First-principles data

Ti-Pt-Ga compound TiPt6Ga (No. 123), neutral platinum vacancy (next to 8 Pt and 4 Ti), 32 atoms per supercell; r2SCAN; density of states within about 0.4 eV of the Fermi level 0.459 states/eV per atom
In6GaB3P4As6 (C2); r2SCAN; mean distance from Ga to its 4 nearest neighbours 2.465 Å; mean distance from B to its 4 nearest neighbours 2.198 Å
Fe7GaAl4 (P-3m1); PBEsol+SOC; net magnetic moment 1.05 μB per atom
indium gallium aluminum phosphide (InGaAl2P4) (No. 121), (100)-oriented surface, 5.6 Å thick film; HSE12; calculated band gap 1.97 eV